crystal	system	method	remark	result
aqueous Ge(GeH3)2(OH)-SiH3 + OH⁻ reaction (Ge–Si cleavage, SiGe cluster model)	1 M etchant, 3 more waters treated explicitly, associative channel	PBE0-D3(BJ)/SMD//B3LYP-D4	this method missed its lab check	Gibbs energy of the product complex relative to the separated reactants (25 °C) 18.5 kJ/mol
P-4m2 Si3Ge with 7.5×10²⁰ Te atoms/cm³ occupying 2.08% of the Si positions	ordered alloy, periodic array of neutral dopants, site beside 2 Si and 2 Ge, at the undoped r2SCAN lattice, site symmetry mm2, no spin-orbit coupling	r2SCAN meta-GGA	not checked against measurements; another form is close in energy, and other methods may prefer it	shift of the valence band edge on doping (aligned at the host's cores) -0.095 eV; spectral weight kept by the valence band edge 96 %; share of the valence band edge on Te 2.8 %; shift of the conduction band edge on doping (aligned at the host's cores) -0.086 eV; spectral weight kept by the conduction band edge 95 %; share of the conduction band edge on Te 3.8 %
polar orthorhombic HfO2 with Ti substituting for 6.25% of the cations	biaxially strained (-2%) (001) film, single Hf30Ti2O64 SQS, coherent polarization reversal, O-crossing path through Pbcm (cation planes traversed)	HSE06 on r²SCAN+rVV10 geometries	not checked against measurements	switching barrier 149.3 meV per formula unit
adsorbed Cl atom on Ni/Si-terminated NiSi(111) in the presence of preadsorbed Si (13.0 atoms nm⁻²)	surface cell area 1.16 nm²	RPBE//rev-vdW-DF2	the same calculation in rev-vdW-DF2 missed its lab check on clean surfaces	adsorption energy (negative if bound) -3.20 eV; change in adsorption energy from the clean surface (positive if weaker) 0.25 eV